Formula; Space group; System; Method; Remark; Result
ScNbSi; I4/mmm; (100) surface, 7.7 Å film; HISS; -; calculated Eg 0.00 eV
Hf3Ti3Al2; #47; -; r2SCAN; -; "unit cell dimension a 4.200 Å; b-axis lattice constant 4.208 Å; unit cell dimension c 8.299 Å"
Ag2AlGaSSe3; #1; -; WC; doubtful: it includes the strain energy of another functional's geometry; mixing energy relative to Ag2Al2SSe3 and Ag2Ga2SSe3 in the C2 structure 1.951 meV per atom
Mg4Zn3CdS8; #1; -; r2SCAN; -; "orientationally averaged effective hole mass (harmonic average) 0.590 m_e; mixing energy relative to MgCdS2 and MgZnS2 in the Cm structure 3.024 meV per atom"
Ge2CSn3Si2; Cm; -; mBEEF; doubtful: it includes the strain energy of another functional's geometry; mixing energy relative to Ge3Sn3Si2 and C3Sn3Si2 in the Cm structure 59.00 meV per atom
TaNbAl2; #123; point defect Nb_Ta[0], 32-site supercell, all Δμ = 0 relative to the elemental phases; r2SCAN; -; ΔEf -0.16 eV
Ba3CaSr2Fe2O12; #81; -; PBEsol; -; ΔHf -2.14 eV atom⁻¹
ScSe5; #63; point defect Bi_Se (3-fold site), substitution level 1/30; HSE06+D3(BJ); doubtful; average DOS within approximately ±0.4 eV of the Fermi level 0.088 states/eV per atom